## clean InN(11-20) surface, reaction Mg(C5H5)2(g) → MgC5H5* + C5H5* (dissociative adsorption; MgC5H5 goes to the N atom and C5H5 to the In atom) at two top atoms that face each other across a trough (bare In and bare N), A = 1.40 nm² per surface cell
r2SCAN+rVV10 results
length of the new Mg-N bond in the product: 2.42 Å
length of the new C-In bond in the product: 2.40 Å